compound  symmetry  case  theory  surface energy [J/m2]
NiCu5Al6  Cmmm  (010) surface, 6.2 Å film  r2SCAN+rVV10  1.2